DFT results

* YZrAg<sub>6</sub> (space group Pmm2, No. 25): r2SCAN main component V<sub>zz</sub> of the EFG tensor at Y 2.34 ×10²¹ V/m², η<sub>Q</sub>(Y) 0.38, main component V<sub>zz</sub> of the EFG tensor at Zr 3.10 ×10²¹ V/m², η<sub>Q</sub>(Zr) 0.35, magnitude of e²qQ/h at the Zr site 13.2 MHz, highest Zr NQR frequency 3.87 MHz
* Tm<sub>4</sub>Zn<sub>5</sub>Ge<sub>6</sub> (space group Cmc2<sub>1</sub>, No. 36): r2SCAN d<sub>NN</sub>(Zn–Ge) 2.48 Å, distance between nearest germanium atoms 2.49 Å, d<sub>NN</sub>(Tm–Ge) 2.85 Å
* Ba<sub>2</sub>Pd<sub>6</sub>ZnGe (space group C2/m, No. 12): r2SCAN volume 21.7 Å^3/atom
* Ca<sub>2</sub>Pt<sub>5</sub>Ge<sub>3</sub> (space group Ibam, No. 72): r2SCAN enthalpy of formation -0.83 eV per atom
* double perovskite Bi<sub>2</sub>NiMnO<sub>6</sub> (space group P2<sub>1</sub>/c, No. 14): r2SCAN+U net magnetization 0.50 Bohr magnetons per atom; vs measured: Bi2NiMnO6 (monoclinic double perovskite, C2): saturation moment per atom 0.41 μB (ceramic, 5 K, magnetic hysteresis loop)
* Au<sub>8</sub>Al (space group I4/mmm, No. 139): r2SCAN ε″ (interband, 0.5 eV) 118, ε″ (interband, 0.75 eV) 38, ε″ (interband, 1 eV) 15, ε″ (interband, 1.25 eV) 8.3, ε″ (interband, 1.5 eV) 5.8, ε″ (interband, 2 eV) 3.6
* Ca<sub>6</sub>N<sub>2</sub>Te<sub>3</sub> (space group R-3c, No. 167): r2SCAN+rVV10 mean Ca Bader volume 14.1 Å^3, mean N Bader volume 20.4 Å^3, mean Te Bader volume 48.3 Å^3
* Y<sub>2</sub>ScAgC (space group P4/mmm, No. 123): r2SCAN reflectivity at 450 nm 42 %, reflectivity at 550 nm 40 %, reflectivity at 633 nm 39 %, reflectivity at 650 nm 40 %